Calculated properties

| formula | system | method | spin density integrated over the atom's Voronoi cell [electrons] |
|---|---|---|---|
| c-elemental silicon | Cd_Si center, charge +1, spin 3/2, about Td symmetry, nucleus: Si with 4 Si at 2.35 Å, 7.72 Å from the atom with the most spin, mean of 12 alike | PBEsol on HSE06 geometries | 0.017 |